formula; symmetry; theory; calculated bandgap [eV]
AlCu4Si3Y2; P-4m2, no. 115; r²SCAN; 0.00